DFT results

Crystal & Space group & System & Functional & Remark & Result \\
\hline
Be/Sb co-substituted rutile TiO₂ (1 Be and 2 Sb per 16 f.u., each replacing one Ti) & - & lowest-energy arrangement identified, zero stress, space group P1, ideal rutile cell setting with a ≤ b & DFT (PBEsol) & not checked against measurements; the rutile cell is partly reconstructed; the rutile cell can't hold a distortion that may lower it; undoped rutile TiO2 comes out much too soft; includes local shifts around the defects & polar displacement parallel to a averaged over titanium sites 0.026 Å; mean Ti polar displacement along the b axis 0.020 Å; mean Ti polar displacement along the c axis 0.016 Å \\
reaction Mo((CH3)3CN)(N(CH3)2)2* → Mo((CH3)3CN)(N(CH3)2)* + N(CH3)2* on Si-terminated Mo5Si3(110) & - & - & harmonic transition-state theory on r²SCAN+rVV10//rev-vdW-DF2 & the same calculation in rev-vdW-DF2 missed its lab check on barriers; the barrier may be too low, as DFT didn't follow the whole path & lg(k_fwd/s⁻¹) at 200 °C 12.3; lg(k_fwd/s⁻¹) at 300 °C 12.4; lg(k_fwd/s⁻¹) at 400 °C 12.5 \\
Si(100)-(2×1), with one F on each dimer atom & - & etch step (*Si)2(*SiF)SiF → the surface without it + SiF2(g) (SiF2 leaving, with its neighbour's F; doped with P; P in place of a subsurface Si, two bonds from the site), 1.18 nm² cell & RPBE//r²SCAN+rVV10 & not checked against measurements; a state is metallic, and so sensitive to the k-mesh & reaction energy (to the separated products, at the best site found) 3.09 eV \\
(CH₃)₃CNH₂(a) → (CH₃)₃CNH(a) + H(a) on the Mo(110) surface with a preadsorbed fluorine density of 10.7 atoms/nm² & - & surface cell area 1.12 nm² & optB88-vdW//rev-vdW-DF2 & the same calculation in rev-vdW-DF2 missed its lab check on clean surfaces' barriers; the layer rearranges into a higher form than its reference, and a lower one may exist; the layer has a lower arrangement that the search missed & activation energy from the adsorbed reactant 1.11 eV \\
α-cristobalite SiO2(101) with 4.9 single silanols per nm² & - & Cl atom (in C2H6ClO3Si; bonded to Si) of the adsorbed product of the step O-SiMe2Cl* + O3 → O-SiMeCl(OOOMe)* (earlier: SiMe2Cl2 binds at O-H and loses Cl as HCl), coverage 0.61 per nm² & r²SCAN ΔSCF on r²SCAN+rVV10 geometries & its lab check passed, but had no case like this; the product may have lower forms & BE(Cl 2p3/2) relative to E_vac of the surface prior to adsorption (single-line experimental calibration) 205.58 eV \\
the aqueous equilibrium [Y(C2H4NO2)(H2O)6]²⁺ ⇌ [Y(C2H4NO2)(OH)(H2O)5]⁺ + H⁺ & - & ligand, in any protonation state: glycinate & ωB97M-V/C-PCM//B3LYP-D4 with no outer waters and a literature proton hydration energy & the same calculation in ωB97M-V/SMD missed its lab check & pK_a at 25 °C 4.1 \\
junction of amorphous HfO₂ and amorphous SiO₂ between TiN(001) slabs with its oxygen content raised by 1.7 atoms per square nanometer & - & Ti atom (bonded to 5 N at 2.05 to 2.13 Å; 2.2 Å from the defect's centre; 4.2 Å into the electrode from the electrode's outer plane against the amorphous HfO2) at an N vacancy (4.2 Å into the electrode from the electrode's outer plane against the amorphous HfO2) in a stack & PBEsol ΔSCF on r²SCAN geometries & atoms' shifts narrowly missed their lab check; one small model of the interface; the stack has a lower, rebuilt form & XPS binding-energy shift of Ti 2p from the same atom's defect-free value -0.29 eV; Ti 2p chemical shift due to initial-state effects, relative to the same atom in the defect-free system -0.33 eV; ΔEB^final(Ti 2p), screening term only, vs. the same atom without the defect 0.04 eV \\
HfZrO4 & Pc & Sc on Hf's site next to Sr on Hf's site, polar orthorhombic phase, Hf and Zr in alternate (001) planes, charge 0, spin 1/2, about C1 symmetry, nucleus: Zr with 7 O at 2.01 to 2.29 Å, 4.04 Å from the atom with the most spin & PBEsol on HSE06 geometries & a lower, rearranged state exists; the isotropic part is numerically unsure by about 3 MHz; the isotropic part lacks core polarization & a_iso(⁹¹Zr) -15.1 MHz \\
glassy InGaZnO₄ & - & O atom (bonded to 1 Ga and 3 Zn; 3.66 Å from the defect) at an O vacancy with one H 4.2 Å away (charge -1; as H on metal; the missing O was bonded to 2 In, 1 Ga and 1 Zn; the metals nearest to the vacant site are In at 1.6 Å, In at 2.0 Å, Zn at 2.2 Å, Ga at 3.3 Å and Ga at 3.4 Å) & r2SCAN meta-GGA & such values missed their lab check; a learned potential made the glass; metals trap two of the electrons, and in HSE06 such forms are almost never as stable as charge +1 & nuclear quadrupole coupling constant C_Q of ¹⁷O -3.62 MHz; quadrupolar asymmetry parameter ηQ 0.67 \\
single Pd vacancy on Si-terminated PdSi(100) (MnP type) & - & without surface reconstruction & DFT (PBEsol) & the same calculation in r2SCAN missed its lab check on pure metals' adatoms; its lowest form is Si vacancy plus Si on Pd's site; another, rearranged cut of this plane is lower; this ideal face wouldn't be stable in equilibrium & Em (∥ [010]) 1.14 eV; saddle-point energy for hopping along [010], referenced to the unreconstructed defect 0.63 eV; Em⊥, migration barrier perpendicular to the [010] direction 1.28 eV; Em across [010] (from the lowest metastable state on the path) 1.09 eV; transition-state energy relative to the unreconstructed defect for migration perpendicular to [010] 0.77 eV \\
Si0.5Ge0.5(100), with OH on each dimer's Si and H on its Ge, on alternate sides of the row & - & O atom (in C5H2F6O2; bonded to C, and to Si of the surface; accepting an H bond from O) of reacted hexafluoroacetylacetone (enol) (inserted into a surface Ge-Si bond), coverage 0.82 per nm² & r²SCAN ΔSCF on r²SCAN+rVV10 geometries & not checked against measurements; one random arrangement of the alloy; other products may be lower & O 1s chemical shift relative to O bonded to C in gas-phase Hhfac -2.23 eV; initial-state part of the O 1s shift (relative to O bonded to C in gaseous Hhfac) -0.48 eV; final-state part of the O 1s core-level shift relative to O bonded to C in gas-phase Hhfac -1.75 eV \\
solid C9H27Ge3P (SMILES [CH3][Ge]([CH3])([CH3])[P]([Ge]([CH3])([CH3])[CH3])[Ge]([CH3])([CH3])[CH3]) & - & molecular solid, P21/c, 4 f.u. per primitive cell, assumed isostructural with the silicon analogue & r²SCAN-D4//rev-vdW-DF2 & the same calculation in rev-vdW-DF2 missed its lab check on differences between like compounds; melting and decomposition are ignored & log10 VP (Pa, 0 °C) 1.0; log10 VP (Pa, 25 °C) 2.2; log10 VP (Pa, 50 °C) 3.3; log10 VP (Pa, 100 °C) 5.0; sublimation temperature at 1 Torr vapor pressure 296 K \\